A surface Zr atom (bonded to 6 O, and to Br of the adsorbate; 1.5 Å below the adsorbate-free surface's top heavy atom; one of 2 alike) beside the adsorbed product of the step O-H* + ZrBr4 → O-ZrBr3* + HBr on (1̄11)-oriented monoclinic ZrO₂ after surface hydroxylation (4.5 × 10¹⁴ OH/cm² in bridging sites) (0.75 nm⁻² coverage) was studied in r2SCAN+rVV10 (remark: the product may have lower forms), where its shortest bond length Zr-O equals 2.03 Å, its longest bond length Zr-O equals 2.30 Å and its bond length Zr-Br (to the adsorbate) equals 2.89 Å.